Computed values

| crystal | system | theory | remark | isotropic part of the nitrogen-14 hyperfine tensor [MHz] | ¹⁴N anisotropic hyperfine constant b (A∥ = a + 2b) [MHz] |
|---|---|---|---|---|---|
| w-aluminum nitride | Ca_Al-Ge_Al associate, charge -1, spin 1/2, about C1 symmetry, nucleus: N with 3 Al at 1.88 to 1.90 Å and 1 Ge at 2.00 Å, 2.0 Å from the atom with the most spin | r2SCAN on HSE06 geometries | this charge is never the stable one; in a test radical the isotropic part was over 25% off the all-electron value | 76.5 | 6.36 |